DFT results

dinickel silicide (Ni$_2$Si) (space group Fm-3m), neutral Si$_\text{i}$ center, 24-atom cell / GGA-PBE / maximum host-atom displacement 0.046 Å
MgH$_4$O$_2$Cl$_2$ (space group C2/m), neutral Li$_\text{i}$ center, 36-atom cell / GGA-PBE / maximum host-atom displacement 1.167 Å
ordered Mg$_{0.5}$Zn$_{0.5}$O (space group P3m1), neutral Cu$_\text{i}$ center, 32-atom cell / GGA-PBE / maximum host-atom displacement 0.980 Å
hexagonal close-packed zirconium, neutral Zr$_\text{i}$ center, 36-atom cell / GGA-PBEsol / maximum host-atom displacement 0.416 Å
PbCdSSe (space group R3m), neutral O$_\text{i}$ center, 28-atom cell / rVV10 / maximum host-atom displacement 0.647 Å
In$_5$GaP$_6$ (space group P3m1), neutral Ga$_\text{i}$ center, 36-atom cell / GGA-PBE / maximum host-atom displacement 0.098 Å
Mo2S3Se (space group P-3m1), neutral Se interstitial, 36-atom cell / r2SCAN+D3(BJ) / maximum host-atom displacement 1.638 Å
HfZrGe$_2$O$_8$ (space group I-4), neutral H$_\text{i}$ center, 24-atom cell / GGA-PBEsol / maximum host-atom displacement 0.268 Å